Sn₄CuNiSr₂ (#38); DFT-r2SCAN; elastic constant C11 113 GPa; elastic constant C12 31.0 GPa; elastic constant C13 50.1 GPa; elastic constant C22 80.8 GPa; elastic constant C23 40.9 GPa; elastic constant C33 106 GPa